Calculated properties

## InGaZnO4 (amorphous, low density, 4.75 g/cm³), O atom (bonded to 1 In, 1 Ga and 1 Zn; to 1 In, 1 Ga and 2 Zn without the defect; 2.69 Å from the defect) at interstitial H (charge +1; as a hydroxyl; nearest metals Ga at 2.4 Å, In at 2.7 Å, Zn at 2.9 Å, In at 2.9 Å and Zn at 3.2 Å)
r²SCAN results
remark: not checked against measurements; a learned potential made the glass; without the cell's charged background, about 0.2 eV higher per unit of positive charge; with the core hole its sign may differ
initial-state ΔBE(O 1s) vs. the O mean in the defect-free film: -0.21 eV
initial-state O 1s core-level binding energy shift relative to the same atom in the defect-free structure: 0.11 eV